Computed values

When gaseous AlF2Br (name: bromodifluoroaluminium) is calculated with binary-encounter-Bethe (BEB) theory on Hartree-Fock orbitals with an ωB97M-V threshold (remark: not checked against measurements), the total ionisation cross section σ_ion for 100 eV electrons is 7.40 Å², the total ionisation cross section σ_ion for 200 eV electrons is 6.13 Å², the total ionisation cross section σ_ion for 500 eV electrons is 3.75 Å² and the total ionisation cross section σ_ion for 1000 eV electrons is 2.32 Å².

We ran binary-encounter-Bethe (BEB) theory on Hartree-Fock orbitals with an ωB97M-V threshold on gaseous Zr(NCO)4 (name: tetrakis(isocyanato)zirconium) (remark: not checked against measurements; Hartree-Fock's electronic state may differ from DFT's) and found that its total ionisation cross section σ_ion for 100 eV electrons is 18.9 Å², its total ionisation cross section σ_ion for 200 eV electrons is 16.3 Å², its total ionisation cross section σ_ion for 500 eV electrons is 10.2 Å² and its total ionisation cross section σ_ion for 1000 eV electrons is 6.34 Å².

We ran binary-encounter-Bethe (BEB) theory on Hartree-Fock orbitals with an ωB97M-V threshold on gaseous RuO2F2 (name: difluorodioxoruthenium) (remark: not checked against measurements; its ionization threshold is unsure; Hartree-Fock's electronic state may differ from DFT's) and found that its total ionisation cross section σ_ion for 100 eV electrons is 7.78 Å², its total ionisation cross section σ_ion for 200 eV electrons is 7.21 Å², its total ionisation cross section σ_ion for 500 eV electrons is 4.79 Å² and its total ionisation cross section σ_ion for 1000 eV electrons is 3.06 Å².

When gaseous SiCl3(OMe) (name: trichloro(methoxy)silane) is calculated with binary-encounter-Bethe (BEB) theory on Hartree-Fock orbitals with an ωB97M-V threshold (remark: not checked against measurements), the total ionisation cross section σ_ion for 100 eV electrons is 14.7 Å², the total ionisation cross section σ_ion for 200 eV electrons is 11.7 Å², the total ionisation cross section σ_ion for 500 eV electrons is 6.85 Å² and the total ionisation cross section σ_ion for 1000 eV electrons is 4.14 Å².

We ran binary-encounter-Bethe (BEB) theory on Hartree-Fock orbitals with an ωB97M-V threshold on gaseous HfH3Cl (name: chlorotrihydridohafnium) (remark: not checked against measurements; Hartree-Fock's electronic state may differ from DFT's) and found that its total ionisation cross section σ_ion for 100 eV electrons is 8.34 Å², its total ionisation cross section σ_ion for 200 eV electrons is 6.39 Å², its total ionisation cross section σ_ion for 500 eV electrons is 3.65 Å² and its total ionisation cross section σ_ion for 1000 eV electrons is 2.19 Å².

We ran binary-encounter-Bethe (BEB) theory on Hartree-Fock orbitals with an ωB97M-V threshold on gaseous NbCl5 (name: niobium pentachloride) (remark: not checked against measurements; Hartree-Fock's electronic state may differ from DFT's) and found that its total ionisation cross section σ_ion for 100 eV electrons is 17.7 Å², its total ionisation cross section σ_ion for 200 eV electrons is 13.9 Å², its total ionisation cross section σ_ion for 500 eV electrons is 8.07 Å² and its total ionisation cross section σ_ion for 1000 eV electrons is 4.86 Å².

We ran binary-encounter-Bethe (BEB) theory on Hartree-Fock orbitals with an ωB97M-V threshold on gaseous SiO(OH) (name: hydroxooxosilicon) (remark: not checked against measurements) and found that its total ionisation cross section σ_ion for 100 eV electrons is 5.75 Å², its total ionisation cross section σ_ion for 200 eV electrons is 4.81 Å², its total ionisation cross section σ_ion for 500 eV electrons is 2.94 Å² and its total ionisation cross section σ_ion for 1000 eV electrons is 1.81 Å².

When gaseous PH3 (name: phosphine) is calculated with binary-encounter-Bethe (BEB) theory on Hartree-Fock orbitals with an ωB97M-V threshold (remark: not checked against measurements), the total ionisation cross section σ_ion for 100 eV electrons is 4.47 Å², the total ionisation cross section σ_ion for 200 eV electrons is 3.30 Å², the total ionisation cross section σ_ion for 500 eV electrons is 1.83 Å² and the total ionisation cross section σ_ion for 1000 eV electrons is 1.08 Å².

We ran binary-encounter-Bethe (BEB) theory on Hartree-Fock orbitals with an ωB97M-V threshold on gaseous [GaH3]2 (name: gallium trihydride dimer) (remark: not checked against measurements) and found that its total ionisation cross section σ_ion for 100 eV electrons is 7.83 Å², its total ionisation cross section σ_ion for 200 eV electrons is 6.35 Å², its total ionisation cross section σ_ion for 500 eV electrons is 4.03 Å² and its total ionisation cross section σ_ion for 1000 eV electrons is 2.60 Å².

We ran binary-encounter-Bethe (BEB) theory on Hartree-Fock orbitals with an ωB97M-V threshold on gaseous ZrOF2 (name: difluorooxozirconium) (remark: not checked against measurements; Hartree-Fock's electronic state may differ from DFT's) and found that its total ionisation cross section σ_ion for 100 eV electrons is 7.29 Å², its total ionisation cross section σ_ion for 200 eV electrons is 6.50 Å², its total ionisation cross section σ_ion for 500 eV electrons is 4.21 Å² and its total ionisation cross section σ_ion for 1000 eV electrons is 2.65 Å².

We ran binary-encounter-Bethe (BEB) theory on Hartree-Fock orbitals with an ωB97M-V threshold on gaseous Ga(OMe)3 (name: trimethoxogallium) (remark: not checked against measurements) and found that its total ionisation cross section σ_ion for 100 eV electrons is 15.4 Å², its total ionisation cross section σ_ion for 200 eV electrons is 13.0 Å², its total ionisation cross section σ_ion for 500 eV electrons is 8.10 Å² and its total ionisation cross section σ_ion for 1000 eV electrons is 5.07 Å².

We ran binary-encounter-Bethe (BEB) theory on Hartree-Fock orbitals with an ωB97M-V threshold on gaseous CrO2Cl(NH2) (name: amidochlorodioxochromium) (remark: not checked against measurements; its ionization threshold is unsure; Hartree-Fock's electronic state may differ from DFT's) and found that its total ionisation cross section σ_ion for 100 eV electrons is 10.4 Å², its total ionisation cross section σ_ion for 200 eV electrons is 8.84 Å², its total ionisation cross section σ_ion for 500 eV electrons is 5.51 Å² and its total ionisation cross section σ_ion for 1000 eV electrons is 3.42 Å².

We ran binary-encounter-Bethe (BEB) theory on Hartree-Fock orbitals with an ωB97M-V threshold on gaseous SiOCl2 (name: dichlorooxosilicon) (remark: not checked against measurements) and found that its total ionisation cross section σ_ion for 100 eV electrons is 9.48 Å², its total ionisation cross section σ_ion for 200 eV electrons is 7.59 Å², its total ionisation cross section σ_ion for 500 eV electrons is 4.47 Å² and its total ionisation cross section σ_ion for 1000 eV electrons is 2.71 Å².

We ran binary-encounter-Bethe (BEB) theory on Hartree-Fock orbitals with an ωB97M-V threshold on gaseous GaF3(PMe3) (name: trifluoro(trimethylphosphine)gallium) (remark: not checked against measurements) and found that its total ionisation cross section σ_ion for 100 eV electrons is 15.6 Å², its total ionisation cross section σ_ion for 200 eV electrons is 13.5 Å², its total ionisation cross section σ_ion for 500 eV electrons is 8.54 Å² and its total ionisation cross section σ_ion for 1000 eV electrons is 5.38 Å².

We ran binary-encounter-Bethe (BEB) theory on Hartree-Fock orbitals with an ωB97M-V threshold on gaseous HSO2 (name: hydridodioxosulfur) (remark: not checked against measurements) and found that its total ionisation cross section σ_ion for 100 eV electrons is 5.47 Å², its total ionisation cross section σ_ion for 200 eV electrons is 4.69 Å², its total ionisation cross section σ_ion for 500 eV electrons is 2.92 Å² and its total ionisation cross section σ_ion for 1000 eV electrons is 1.81 Å².

We ran binary-encounter-Bethe (BEB) theory on Hartree-Fock orbitals with an ωB97M-V threshold on gaseous GeClBr (name: bromochlorogermylene) (remark: not checked against measurements) and found that its total ionisation cross section σ_ion for 100 eV electrons is 9.77 Å², its total ionisation cross section σ_ion for 200 eV electrons is 7.28 Å², its total ionisation cross section σ_ion for 500 eV electrons is 4.06 Å² and its total ionisation cross section σ_ion for 1000 eV electrons is 2.41 Å².

When gaseous CFClBr2 (name: dibromochlorofluoromethane) is calculated with binary-encounter-Bethe (BEB) theory on Hartree-Fock orbitals with an ωB97M-V threshold (remark: not checked against measurements), the total ionisation cross section σ_ion for 100 eV electrons is 12.2 Å², the total ionisation cross section σ_ion for 200 eV electrons is 9.65 Å², the total ionisation cross section σ_ion for 500 eV electrons is 5.66 Å² and the total ionisation cross section σ_ion for 1000 eV electrons is 3.43 Å².

When gaseous SiFBr (name: bromofluorosilylene) is calculated with binary-encounter-Bethe (BEB) theory on Hartree-Fock orbitals with an ωB97M-V threshold (remark: not checked against measurements), the total ionisation cross section σ_ion for 100 eV electrons is 7.37 Å², the total ionisation cross section σ_ion for 200 eV electrons is 5.75 Å², the total ionisation cross section σ_ion for 500 eV electrons is 3.35 Å² and the total ionisation cross section σ_ion for 1000 eV electrons is 2.03 Å².

When gaseous BMe2(NH2) (name: aminodimethylborane) is calculated with binary-encounter-Bethe (BEB) theory on Hartree-Fock orbitals with an ωB97M-V threshold (remark: not checked against measurements), the total ionisation cross section σ_ion for 100 eV electrons is 9.99 Å², the total ionisation cross section σ_ion for 200 eV electrons is 7.92 Å², the total ionisation cross section σ_ion for 500 eV electrons is 4.64 Å² and the total ionisation cross section σ_ion for 1000 eV electrons is 2.81 Å².

We ran binary-encounter-Bethe (BEB) theory on Hartree-Fock orbitals with an ωB97M-V threshold on gaseous AuF (name: gold monofluoride) (remark: not checked against measurements; its ionization threshold is unsure; Hartree-Fock's electronic state may differ from DFT's) and found that its total ionisation cross section σ_ion for 100 eV electrons is 6.83 Å², its total ionisation cross section σ_ion for 200 eV electrons is 5.93 Å², its total ionisation cross section σ_ion for 500 eV electrons is 3.77 Å² and its total ionisation cross section σ_ion for 1000 eV electrons is 2.37 Å².

We ran binary-encounter-Bethe (BEB) theory on Hartree-Fock orbitals with an ωB97M-V threshold on gaseous SbO2 (name: antimony dioxide) (remark: not checked against measurements) and found that its total ionisation cross section σ_ion for 100 eV electrons is 5.96 Å², its total ionisation cross section σ_ion for 200 eV electrons is 4.91 Å², its total ionisation cross section σ_ion for 500 eV electrons is 2.98 Å² and its total ionisation cross section σ_ion for 1000 eV electrons is 1.83 Å².

We ran binary-encounter-Bethe (BEB) theory on Hartree-Fock orbitals with an ωB97M-V threshold on gaseous GaCl2(OSiH3) (name: dichloro(siloxo)gallium) (remark: not checked against measurements) and found that its total ionisation cross section σ_ion for 100 eV electrons is 13.2 Å², its total ionisation cross section σ_ion for 200 eV electrons is 10.6 Å², its total ionisation cross section σ_ion for 500 eV electrons is 6.40 Å² and its total ionisation cross section σ_ion for 1000 eV electrons is 3.95 Å².

When gaseous WO2(NH2)2 (name: diamidodioxotungsten) is calculated with binary-encounter-Bethe (BEB) theory on Hartree-Fock orbitals with an ωB97M-V threshold (remark: not checked against measurements; Hartree-Fock's electronic state may differ from DFT's), the total ionisation cross section σ_ion for 100 eV electrons is 11.2 Å², the total ionisation cross section σ_ion for 200 eV electrons is 9.46 Å², the total ionisation cross section σ_ion for 500 eV electrons is 5.85 Å² and the total ionisation cross section σ_ion for 1000 eV electrons is 3.62 Å².

We ran binary-encounter-Bethe (BEB) theory on Hartree-Fock orbitals with an ωB97M-V threshold on gaseous CrCl4 (name: chromium tetrachloride) (remark: not checked against measurements; its ionization threshold is unsure; Hartree-Fock's electronic state may differ from DFT's) and found that its total ionisation cross section σ_ion for 100 eV electrons is 14.7 Å², its total ionisation cross section σ_ion for 200 eV electrons is 11.6 Å², its total ionisation cross section σ_ion for 500 eV electrons is 6.81 Å² and its total ionisation cross section σ_ion for 1000 eV electrons is 4.13 Å².